DFT results

Pd6Ge2Si [P-62m], P-62m order with 42% unlike pairs | SevenNet-l3i5 (machine-learned potential) | energy difference ΔE with respect to the P-62m arrangement having 50% dissimilar-atom pairs 26.52 meV/atom
chromium molybdenum nitride (Cr2MoN3) [P-62m], P-62m ordered phase, 42% dissimilar pairs | SevenNet-l3i5 (machine-learned potential) | energy difference ΔE with respect to the P-62m arrangement having 50% dissimilar-atom pairs 2.235 meV/atom